When an O substitutional on S in magnesium sulphide [F-43m] (in the growth that favours it most) is calculated with r2SCAN with HSE06 band edges, the formation energy with Fermi level in mid gap is 1.21 eV. When a Mg substitutional on Al in GaAl<sub>3</sub>O<sub>6</sub> [R-3] (site 6c at 0 0 0.43, in the growth that favours it most) is calculated with r2SCAN with HSE06 band edges (remark: further charges may be stable), the formation energy with Fermi level in mid gap is 0.10 eV.